First-principles data

PET-OMat-S (machine-learned potential) run on Rb₂MgThSe₄ (space group No. 10) finished: lowest zone-centre optic mode frequency (negative when imaginary) = 48.98 cm-1
BEEF-vdW run on HfZr₂Se₃Te₃ (space group No. 8) finished: electronic DOS in a window of about ±0.2 eV centered on the Fermi energy = 0.203 states/eV per atom
r2SCAN+D3(BJ) run on tetraarsenic triselenide (As₄Se₃) (space group No. 166), at 4.5 GPa finished: volumetric strain = -9.079 %
DFT-HSE06 run on SrIrGe₂ (space group No. 166), biaxial ε_∥ = +1.5%, (0001) plane finished: lowest zone-centre optic mode frequency (negative when imaginary) = 19.77 cm-1
DFT-PBEsol run on Y2In2S (space group R-3m), +1% biaxial strain in the (0001) plane finished: electronic DOS in a window of about ±0.2 eV centered on the Fermi energy = 0.624 states/eV per atom, E_strain = 1.380 meV per atom, average in-plane stress (tensile positive) = 0.836 GPa
DFT-PBEsol run on La₃Fe₂RuCo₆ (space group No. 12) (remark: doubtful: it relaxed to a cell whose proportions differ from the given one's by over 8%) finished: bulk modulus B = 110 GPa
DFT-PBEsol run on Sn₂Ge₂S₃Se (space group No. 8), biaxial ε_∥ = -1%, (001) plane (remark: without LO-TO splitting) finished: maximum zone-center phonon frequency (no LO-TO splitting) = 229 cm-1
M06-2X run on sodium disulfide (NaS) (space group No. 160), at the lattice parameters of NaSe finished: calculated direct band gap = 4.295 eV
DFT-HSE06 run on CsGaS₂ (space group No. 5), at the lattice parameters of CsGaSe₂ finished: calculated E_g = 3.83 eV
r2SCAN+rVV10 run on Mn₂FePd (space group No. 25), at 4 GPa (remark: doubtful: the cells may be in different spin or electronic states, so their differences needn't come from the stated change) finished: electronic DOS in a window of about ±0.2 eV centered on the Fermi energy = 0.604 states/eV per atom, mean magnitude of the group velocity on the Fermi surface = 3.701 10⁵ m/s
HSEsol run on orthorhombic tungsten phosphide, +1% [100] uniaxial strain finished: calculated E_g = 0.00 eV [experiment: unstrained WP (B31, Pnma): band gap 0 eV (a metal, no gap)]
r2SCAN+D3(BJ) run on GaBr2I (space group C2/m) (remark: without LO-TO splitting) finished: maximum zone-center phonon frequency (no LO-TO splitting) = 312 cm-1